Simulation summary

1. wurtzite ZnO in P63mc, N on O's site next to a vacancy of O, charge 0, spin 1/2, about Cs symmetry, nucleus: Zn with 1 N at 1.87 Å and 2 O at 1.96 Å, 3.39 Å from the atom with the most spin: HSE06 hybrid DFT (remark: this charge is never the stable one) zinc-67 nuclear quadrupole coupling constant (NQCC) 54.1 MHz, asymmetry parameter η 0.52, local spin population from Voronoi analysis 0.078 electrons, integrated s spin density inside the atomic PAW sphere -0.004 electrons, integrated p spin density inside the atomic PAW sphere 0.012 electrons, integrated d spin density inside the atomic PAW sphere 0.012 electrons